Calculated properties

Crystal  Space group  Case  Functional  Remark  Substitution energy [eV]
B2 PdCu  -  Be_{Cu} defect, sublattice concentration 1/16  rMS-RPBEl  doubtful: it includes the strain energy of another functional's geometry  -1.3
Y3Co3In  Cmcm  Cd_{In} defect, sublattice concentration 1/6  DFT (r2SCAN)  -  0.6